{"compound": "trigonal Mo₃SeTe₇V", "space_group": "P3m1, #156", "system": "iodine at the tellurium position (site 6 of 7), 1 out of 21", "method": "r2SCAN+rVV10", "substitution energy [eV]": -0.1}
{"compound": "trigonal Al₂BaGe₂La", "space_group": "P3̄m1, #164", "system": "gallium at the aluminum position, 1 out of 8", "method": "vdW-DF-cx", "remark": "doubtful: it includes the strain energy of another functional's geometry", "substitution energy [eV]": -0.2}
{"compound": "TaNi5", "space_group": "F-43m", "system": "Cu substituting for Ni (16-fold site), 1 in 20", "method": "vdW-DF-cx", "remark": "doubtful: it includes the strain energy of another functional's geometry", "substitution energy [eV]": 0.1}
{"compound": "orthorhombic AgInS₂", "space_group": "Pmn2₁, #31", "system": "tellurium at the sulfur position (next to 1 Ag and 3 In), 1 out of 16", "method": "optPBE-vdW", "remark": "doubtful: it includes the strain energy of another functional's geometry", "substitution energy [eV]": 0.6}
{"compound": "triclinic AlGa₂PSb₂", "space_group": "P1, #1", "system": "arsenic at the phosphorus position (next to 3 Al and 1 Ga), 1 out of 6", "method": "PET-OMat-S (machine-learned potential)", "substitution energy [eV]": 0.1}
{"compound": "tetragonal AgAlAu₂Te₄", "space_group": "I4̄2m, #121", "system": "bismuth at the gold position, 1 out of 8", "method": "TM", "remark": "doubtful: it includes the strain energy of another functional's geometry", "substitution energy [eV]": -0.3}
{"compound": "trigonal Mg₂O₄Si", "space_group": "P3̄m1, #164", "system": "gallium at the magnesium position (site 1 of 2), 1 out of 12", "method": "r2SCAN", "substitution energy [eV]": 4.8}
{"compound": "monoclinic As₄Ga₅InN₂", "space_group": "Pm, #6", "system": "selenium at the arsenic position (site 3 of 4), 1 out of 8", "method": "HSE06", "remark": "doubtful: it includes the strain energy of another functional's geometry", "substitution energy [eV]": -0.4}